DFT results

Calculations on the gas-phase reaction GeMe3(OtBu) → GeMe3 + OtBu with PBE0-D3(BJ) yield a Ge-O distance to the leaving ligand in the reactant of 1.789 Å, a total Wiberg-Mayer bond order to the leaving ligand of 0.77, a relaxed force constant of the bond that breaks of 344 N/m, a Bader charge on the leaving ligand in the reactant of -0.66 e and an electronic dissociation energy to unrelaxed fragments of 389 kJ/mol. Calculations on the gas-phase reaction GeH3(OH) → GeH3 + OH with PBE0-D3(BJ) yield a Ge-O distance to the leaving ligand in the reactant of 1.780 Å, a total Wiberg-Mayer bond order to the leaving ligand of 0.81, a relaxed force constant of the bond that breaks of 380 N/m, a Bader charge on the leaving ligand in the reactant of -0.64 e and an electronic dissociation energy to unrelaxed fragments of 417 kJ/mol. Calculations on the gas-phase reaction GeMe2(OMe)2 → GeMe2(OMe) + OMe with PBE0-D3(BJ) yield a Ge-O distance to the leaving ligand in the reactant of 1.780 Å, a total Wiberg-Mayer bond order to the leaving ligand of 0.76, a relaxed force constant of the bond that breaks of 364 N/m, a Bader charge on the leaving ligand in the reactant of -0.66 e and an electronic dissociation energy to unrelaxed fragments of 398 kJ/mol. With PBE0-D3(BJ), we obtain for the gas-phase reaction GeMe3(OMe) → GeMe3 + OMe a Ge-O distance to the leaving ligand in the reactant of 1.792 Å, a total Wiberg-Mayer bond order to the leaving ligand of 0.75, a relaxed force constant of the bond that breaks of 349 N/m, a Bader charge on the leaving ligand in the reactant of -0.67 e and an electronic dissociation energy to unrelaxed fragments of 391 kJ/mol. With PBE0-D3(BJ), we obtain for the gas-phase reaction GeCl3(OPh) → GeCl3 + OPh a Ge-O distance to the leaving ligand in the reactant of 1.751 Å, a total Wiberg-Mayer bond order to the leaving ligand of 0.77, a relaxed force constant of the bond that breaks of 392 N/m, a Bader charge on the leaving ligand in the reactant of -0.59 e and an electronic dissociation energy to unrelaxed fragments of 311 kJ/mol. With PBE0-D3(BJ), we obtain for the gas-phase reaction GeCl3(OSiH3) → GeCl3 + OSiH3 a Ge-O distance to the leaving ligand in the reactant of 1.728 Å, a total Wiberg-Mayer bond order to the leaving ligand of 0.80, a relaxed force constant of the bond that breaks of 439 N/m, a Bader charge on the leaving ligand in the reactant of -0.61 e and an electronic dissociation energy to unrelaxed fragments of 415 kJ/mol. With PBE0-D3(BJ), we obtain for the gas-phase reaction Ge(OSiMe3)4 → Ge(OSiMe3)3 + OSiMe3 a Ge-O distance to the leaving ligand in the reactant of 1.736 Å, a total Wiberg-Mayer bond order to the leaving ligand of 0.79, a relaxed force constant of the bond that breaks of 429 N/m, a Bader charge on the leaving ligand in the reactant of -0.64 e and an electronic dissociation energy to unrelaxed fragments of 476 kJ/mol. Calculations on the gas-phase reaction GeCl3(OMe) → GeCl3 + OMe with PBE0-D3(BJ) yield a Ge-O distance to the leaving ligand in the reactant of 1.738 Å, a total Wiberg-Mayer bond order to the leaving ligand of 0.81, a relaxed force constant of the bond that breaks of 429 N/m, a Bader charge on the leaving ligand in the reactant of -0.57 e and an electronic dissociation energy to unrelaxed fragments of 355 kJ/mol.